formula & space group & case & functional & remark & result \\
\hline
monoclinic HfO2 & P21/c & Mo on Hf's site, net spin 0 μB at charge +2 and 1 μB at charge +1 & DD-r2SCAN & the host also self-traps holes; such barriers missed their lab check, and real ones can be far lower & classical activation energy for hole capture at charge +1, from the CC diagram 0.54 eV; non-radiative hole-capture barrier by Marcus theory, starting from charge state +1 0.41 eV \\
β-Si$_{3}$N$_{4}$ & - & $\mathrm{Si_{N}}$ defect, nitrogen site having 3 silicon neighbours, mean distance 1.73 Å, excess of spin-up over spin-down worth 0 μB at charge +1 and 1 μB at charge 0 & HSE06 & one charge is never the lowest (negative U); such barriers missed their lab check, and real ones can be far lower & classical barrier to electron trapping by the defect in charge state +1, from configuration-coordinate curves 0.40 eV; electron capture barrier from Marcus theory (initial charge state +1) 0.11 eV \\
GaN & - & $\mathrm{V_{Ga}}$–$\mathrm{V_{N}}$ pair, total spin moment of 2 μB in the +2 charge state and 1 μB in the +1 charge state & HISS & from an extrapolated curve; such barriers missed their lab check, and real ones can be far lower & classical barrier to electron trapping by the defect in charge state +2, from configuration-coordinate curves 1.42 eV; classical activation energy for hole capture at charge +1, from the CC diagram 0.11 eV \\